First-principles data

Calculations on Cu4Si2Ti3 (P-62m) with r²SCAN yield a V/N of 14 Å³/atom.

With SevenNet-l3i5+D3(BJ) (machine-learned potential), we obtain for ZrPt2S6 (C2/m) a V/N of 19 Å³/atom.

Calculations on Al12CoNi2 (C2/m) with PBEsol yield a V/N of 15 Å³/atom.

Calculations on Al4P2BiAs (I-4) with PBEsol yield a V/N of 23 Å³/atom.

Calculations on Co4ZnGa3 (P4/mmm) with r²SCAN yield a V/N of 11 Å³/atom.

With PBEsol, we obtain for Ni4S5SeSn2 (Cm) a V/N of 17 Å³/atom.

With MACE-MPA-0 (machine-learned potential), we obtain for Ga4Y5 (C2/m) a V/N of 25 Å³/atom.

With PET-OMat-S (machine-learned potential), we obtain for Ge3HfSiW (C2) a V/N of 16 Å³/atom.

Calculations on BiLu2N (P4/nmm) with PBEsol yield a V/N of 21 Å³/atom.

With PET-MAD-S 1.6 (machine-learned potential), we obtain for AuBa2La (P4mm) a V/N of 41 Å³/atom.

Calculations on Mo3Ta2V (R-3m) with r2SCAN+SOC yield a V/N of 16 Å³/atom.

With PET-MAD-S 1.6 (machine-learned potential), we obtain for BY (Cmcm) a V/N of 18 Å³/atom.